Crystal, Symmetry, Functional, Volume [Å3/atom]
BiSbSe3, C2/m, PBE+D3(BJ), 26.7